First-principles data

compound & symmetry & case & theory & result \\
\hline
MgCu2In2S5 & Cm & +4.5% biaxial strain in the (010) plane & r2SCAN meta-GGA & E(ε) − E(0) 31.61 meV atom⁻¹; average in-plane stress (tensile positive) 5.037 GPa \\
zinc telluride & P6$_4$22 & uniaxial strain ε = -0.8% along [1-100] & PET-MAD-S 1.6 (machine-learned potential) & E(ε) − E(0) 0.439 meV atom⁻¹; uniaxial stress (tension positive) -0.637 GPa \\
W3Te4 & P63/m & +3% uniaxial strain along [1-100], other dimensions held & PET-OMat-S (machine-learned potential) & E(ε) − E(0) 7.462 meV atom⁻¹; uniaxial stress (tension positive) 2.929 GPa \\
CdCu$_2$GeS$_2$Se$_2$ & Fmm2 & (001) in-plane biaxial strain of -3.6%, no out-of-plane cell relaxation & SCAN+rVV10 & E(ε) − E(0) 32.86 meV atom⁻¹; average in-plane stress (tensile positive) -6.982 GPa \\